First-principles data

The ligand transfer F* + Si(CH3)4 → CH3* + SiF(CH3)3, which hands CH3 to a top Al atom (originally bonded to 2 O and 2 F) on fluorinated α-Al2O3 (0001) surface with an F coverage of 10.2 nm⁻² (1.37 nm² cell) was studied in transition-state theory on ωB97M-V//r2SCAN+rVV10 (remark: r2SCAN+rVV10 missed its lab check on barriers; a higher saddle may lie on the way; the starting site has a lower form), where its log10 k (k in s⁻¹) at 150 °C, starting from the adsorbed state equals 0.5, its log10 k (k in s⁻¹) at 250 °C, starting from the adsorbed state equals 2.8 and its log10 k (k in s⁻¹) at 350 °C, starting from the adsorbed state equals 4.3.